Simulation summary

| formula | case | functional | remark | excess energy of the P↑ state over the P↓ state [J m⁻²] |
|---|---|---|---|---|
| short-circuited TiN(111)/Pca2_1-ZrO2(001)/TiN(111) heterostructure with each electrode terminated by its Ti plane | 8 cation planes thick, rock-salt TiN strained to fit the film, abrupt single-domain model, polarization counted from cubic fluorite, with 1/2 O removed for each outermost cation at its top interface | LDA on r2SCAN+rVV10 geometries | not checked against measurements | 0.00 |